First-principles data

ordered CdTe₀.₂₅S₀.₂₅Se₀.₅ (P3m1), 2 + 2 superlattice
functional: PBE+D3(BJ)
formation energy per atom: -0.51 eV per atom

ordered AlSe₀.₅S₀.₅, 2D sheet
functional: PET-OMAD-S+D3(BJ) (machine-learned potential)
formation energy per atom: -0.66 eV per atom